Calculated properties

Compound	Case	Method	Remark	Result
Si32C16O48H32 supercell representing OSG (SiCOH) with one CH2 bridge per three oxygen bridges	reaction Si-C + HF → Si-F + H-C of one molecule with one Si-C bond, at one 1.86 Å bond picked as typical, with the attacked Si bonded to 2 O and 2 C, and the leaving C to 2 H and 2 Si at angles of 107°, 110° and 115° to the bond	r2SCAN+rVV10	this method missed its lab check on reaction energies; the glass is a bond-switching model	ΔG of reaction at 25 °C, 1 bar per gas -0.07 eV; ΔG of reaction at 400 °C, 1 bar per gas 0.49 eV; ΔG of reaction at 900 °C, 1 bar per gas 1.22 eV
hydrogenated amorphous silicon carbide (a-SiC:H, 42 at.% H, Si40C44H60 cell)	reaction Si-CH3 + H2O → Si-OH + CH4 of one molecule with one Si-CH3 bond, at one 1.85 Å bond picked for a low transition state, with the attacked Si bonded to 4 C, and the leaving C to 3 H and 1 Si at angles of 105°, 111° and 116° to the bond	r2SCAN+rVV10	this method missed its lab check on reaction energies; the glass is a bond-switching model	ΔG of reaction with the byproduct outgassed at 25 °C, 1 bar per gas -1.36 eV; ΔG of reaction with the byproduct outgassed at 400 °C, 1 bar per gas -1.33 eV; ΔG of reaction with the byproduct outgassed at 900 °C, 1 bar per gas -1.29 eV
silicon oxycarbide (amorphous, 9 at% C, 0 at% H, model formula Si42C10O64)	reaction Si-O + HCl → Si-Cl + H-O of one molecule with one Si-O bond, at one 1.66 Å bond picked as typical, with the attacked Si bonded to 3 O and 1 C, and the leaving O to 2 Si at an angle of 129° to the bond	r2SCAN+rVV10	this method missed its lab check on reaction energies; the glass is a bond-switching model	ΔG of reaction at 25 °C, 1 bar per gas 1.83 eV; ΔG of reaction at 400 °C, 1 bar per gas 2.42 eV; ΔG of reaction at 900 °C, 1 bar per gas 3.17 eV
amorphous hydrogenated silicon carbonitride (a-SiCN:H) containing 39 at.% hydrogen (Si36N22C28H54 model)	reaction Si-N + H2O → Si-OH + H-N of one molecule with one Si-N bond, at one 1.79 Å bond picked for a low product, with the attacked Si bonded to 4 N, and the leaving N to 3 Si at angles of 112° and 127° to the bond	r2SCAN+rVV10	this method missed its lab check on reaction energies; the glass is a bond-switching model	ΔG of reaction at 25 °C, 1 bar per gas -1.19 eV; ΔG of reaction at 400 °C, 1 bar per gas -0.59 eV; ΔG of reaction at 900 °C, 1 bar per gas 0.16 eV